Computed values

formula & space group & case & functional & result \\
\hline
Cu2SeTe & P-6m2 & +0.8% uniaxial strain along [0001] & DFT (PBEsol) & unit cell dimension a 3.986 Å; lattice parameter c 5.267 Å; volumetric mass density 7.644 g/cc; average distance from each atom to its closest neighbor 2.593 Å; shortest bond length from Te to its first coordination sphere 2.676 Å; longest Te–neighbour distance in the first coordination sphere 2.676 Å \\
BiSb3Se2Te4 & Cm & +1.5% uniaxial strain along [010] & PBE+D3(BJ) & unit cell dimension a 19.63 Å; unit-cell edge length b 4.282 Å; lattice parameter c 7.278 Å; volumetric mass density 6.809 g/cc; average distance from each atom to its closest neighbor 2.959 Å; shortest bond length from Sb to its first coordination sphere 2.797 Å \\